Computed values

[HSEsol] MgCdTe2 (P-4m2): E_f = -0.78 eV/atom
[r2SCAN+rVV10] TaLaO4 (Pbcm): E_f = -3.55 eV/atom